{"compound": "AlIr3FeLi", "space_group": "P3m1", "system": "neutral Li vacancy (V_Li)", "method": "r2SCAN", "change of the net moment by a vacancy [μB]": 0.26}
{"compound": "Pb2CaS3", "space_group": "C2/m", "system": "neutral S vacancy (V_S)", "method": "r2SCAN+rVV10", "change of the net moment by a vacancy [μB]": 0.00}
{"compound": "La13Cs11N2Se3S20", "space_group": "P1", "system": "neutral La vacancy (V_La)", "method": "r2SCAN", "change of the net moment by a vacancy [μB]": 1}
{"compound": "NiMg3O4", "space_group": "Pm-3m", "system": "neutral O vacancy (V_O)", "method": "r2SCAN+U", "change of the net moment by a vacancy [μB]": 0.00}
{"compound": "Ta2Ag3Cs6SbTe12", "space_group": "Cc", "system": "neutral Ag vacancy (V_Ag)", "method": "r2SCAN+rVV10", "change of the net moment by a vacancy [μB]": 0.85}
{"compound": "barium pyrovanadate (Ba2V2O7)", "space_group": "P-1", "system": "neutral O vacancy (Vac_O)", "method": "r2SCAN", "change of the net moment by a vacancy [μB]": 0.00}
{"compound": "vanadium(II) phosphate (V3(PO4)2)", "space_group": "P2_1/c", "system": "neutral vanadium vacancy (Vac_V)", "method": "r2SCAN+U", "change of the net moment by a vacancy [μB]": 1}
{"compound": "In2Pt3", "space_group": "Pnma", "system": "neutral Pt vacancy (V_Pt)", "method": "r2SCAN", "change of the net moment by a vacancy [μB]": 0.00}
{"compound": "In12Tl2Mg5Si5As4P20", "space_group": "I-4", "system": "neutral Mg vacancy (V_Mg)", "method": "r2SCAN", "change of the net moment by a vacancy [μB]": 1.22}
{"compound": "Pt8Ce", "space_group": "I4/mmm", "system": "neutral Pt vacancy (V_Pt)", "method": "r2SCAN", "change of the net moment by a vacancy [μB]": 0.00}
{"compound": "Co4Ca7Na5N12", "space_group": "Pm", "system": "neutral N vacancy (V_N)", "method": "r2SCAN", "change of the net moment by a vacancy [μB]": 1}
{"compound": "V11HfO18", "space_group": "P1", "system": "neutral O vacancy (Vac_O)", "method": "r2SCAN", "change of the net moment by a vacancy [μB]": -0.23}
{"compound": "Mo2ScN4", "space_group": "Pnnm", "system": "neutral N vacancy (V_N)", "method": "r2SCAN", "change of the net moment by a vacancy [μB]": 0.50}
{"compound": "AlTi2VO6", "space_group": "R3", "system": "neutral O vacancy", "method": "r2SCAN", "change of the net moment by a vacancy [μB]": 0.00}
{"compound": "Sn4RhSm4", "space_group": "Pnma", "system": "neutral Sn vacancy (V_Sn)", "method": "r2SCAN", "remark": "4f moments left out", "change of the net moment by a vacancy [μB]": 0.00}
{"compound": "Sn2AlPt2NiZr3Li", "space_group": "Imm2", "system": "neutral Ni vacancy (V_Ni)", "method": "PBEsol", "change of the net moment by a vacancy [μB]": 0.00}
{"compound": "AlCoBe3LaO7", "space_group": "P31c", "system": "neutral O vacancy (V_O)", "method": "r2SCAN+U", "change of the net moment by a vacancy [μB]": 0.00}
{"compound": "Ra4CuAsS3", "space_group": "P63/mmc", "system": "neutral S vacancy", "method": "r2SCAN", "change of the net moment by a vacancy [μB]": 0.00}
{"compound": "gallium arsenate (GaAsO4)", "space_group": "Pna2_1", "system": "neutral O vacancy (V_O)", "method": "r2SCAN", "change of the net moment by a vacancy [μB]": 0.00}
{"compound": "Ga3Au8La3", "space_group": "C2/m", "system": "neutral La vacancy (V_La)", "method": "r2SCAN", "change of the net moment by a vacancy [μB]": 0.00}
{"compound": "YPt8", "space_group": "I4/mmm", "system": "neutral Pt vacancy", "method": "r2SCAN", "change of the net moment by a vacancy [μB]": 0.00}
{"compound": "TiZr2Pb3O9", "space_group": "P3m1", "system": "neutral O vacancy (V_O)", "method": "r2SCAN", "change of the net moment by a vacancy [μB]": 0.00}
{"compound": "BiAc3Se3", "space_group": "R3c", "system": "neutral Se vacancy (V_Se)", "method": "r2SCAN", "change of the net moment by a vacancy [μB]": 0.00}
{"compound": "NiBa4O6", "space_group": "R-3c", "system": "neutral O vacancy (V_O)", "method": "r2SCAN+rVV10", "change of the net moment by a vacancy [μB]": 0.00}
{"compound": "Ti6AlC4", "space_group": "Cmcm", "system": "neutral Al vacancy", "method": "r2SCAN", "change of the net moment by a vacancy [μB]": 0.87}
{"compound": "Nb2MgO4", "space_group": "Pbcn", "system": "neutral Nb vacancy (V_Nb)", "method": "PBEsol", "change of the net moment by a vacancy [μB]": 1.21}
{"compound": "Cd16TeS15", "space_group": "Im-3m", "system": "neutral Cd vacancy (V_Cd)", "method": "r2SCAN+rVV10", "change of the net moment by a vacancy [μB]": 0.00}
{"compound": "Cu3Ta2O8", "space_group": "P-1", "system": "neutral O vacancy", "method": "r2SCAN", "change of the net moment by a vacancy [μB]": 2}
{"compound": "Ta5BiAg6Cs12Te24", "space_group": "F222", "system": "neutral Ag vacancy (V_Ag)", "method": "r2SCAN+rVV10", "change of the net moment by a vacancy [μB]": 1}
{"compound": "Ac3Bi2Ga3O12", "space_group": "Ia-3d", "system": "neutral Ga vacancy", "method": "r2SCAN", "change of the net moment by a vacancy [μB]": 0.94}
{"compound": "Ca2Li4Si2S3", "space_group": "R-3m", "system": "neutral S vacancy (V_S)", "method": "r2SCAN", "change of the net moment by a vacancy [μB]": 0.00}
{"compound": "FeNiPt", "space_group": "Cmcm", "system": "neutral Fe vacancy", "method": "r2SCAN", "change of the net moment by a vacancy [μB]": -3.51}